When a nearest-neighbor P_Si–N_O pair in alpha-quartz SiO2 (charge +1, spin 1/2, about C1 symmetry, nucleus: Si with 3 O at 1.60 Å and 1 N at 1.75 Å, 1.75 Å from the atom with the most spin) is calculated with DD-PBE0 on HSE06 geometries, the ∫(ρ↑ − ρ↓) dV over the atom's Voronoi cell is 0.000 electrons.

We ran HSE on Al on Si's site next to a vacancy of Si in diamond cubic Si (Fd-3m) (charge 0, spin 1/2, about C2h symmetry, nucleus: Si with 4 Si at 2.36 to 2.39 Å, 4.0 Å from the atom with the most spin, mean of 2 alike) (remark: sensitive to the k-mesh) and found that its ∫(ρ↑ − ρ↓) dV over the atom's Voronoi cell is 0.012 electrons, its l = 0 projected spin population in the atom's PAW sphere is 0.001 electrons and its l = 1 component of the spin population in the atom's PAW sphere is 0.005 electrons.

We ran PBEsol on HSE06 geometries on a vacancy of Hf in monoclinic HfO2 (P21/c) (charge +1, spin 1/2, about C1 symmetry, nucleus: Hf with 7 O at 2.01 to 2.36 Å, 2.1 Å from the atom with the most spin) (remark: a lower, rearranged state exists; the state is in doubt) and found that its ∫(ρ↑ − ρ↓) dV over the atom's Voronoi cell is -0.009 electrons.

We ran r2SCAN on HSE06 geometries on Mg on C's site in C (Fd-3m) (charge -1, spin 1/2, about C3v symmetry, nucleus: C with 3 C at 1.48 to 1.49 Å and 1 Mg at 1.88 Å, with the most spin) and found that its ∫(ρ↑ − ρ↓) dV over the atom's Voronoi cell is 0.488 electrons.